Simulation summary

At the HSE level, the (O_i + H_i) complex in HfZrO4 in Pc (polar orthorhombic phase, Hf and Zr in alternate (001) planes, charge 0, spin 1/2, about C1 symmetry, nucleus: Zr with 8 O at 2.08 to 2.25 Å, 2.23 Å from the atom with the most spin) (remark: this charge is never the stable one) shows an e²qQ/h (⁹¹Zr) of 23.6 MHz, a quadrupole asymmetry parameter of 0.51, an atomic spin population (Voronoi partitioning) of -0.011 electrons, a Ns↑ − Ns↓ in the atom's PAW sphere of -0.002 electrons, an integrated p spin density inside the atomic PAW sphere of -0.001 electrons and a d-projected spin magnetization within the atom's PAW sphere of -0.008 electrons.
According to PBEsol on HSE06 geometries, the N_i defect in monoclinic ZrO2 in P2_1/c (charge 0, spin 1/2, about C1 symmetry, nucleus: Zr with 7 O at 2.08 to 2.32 Å and 1 N at 2.22 Å, 2.22 Å from the atom with the most spin) (remark: this charge is never the stable one) has an e²qQ/h (⁹¹Zr) of 29.3 MHz and an atomic spin population (Voronoi partitioning) of -0.008 electrons.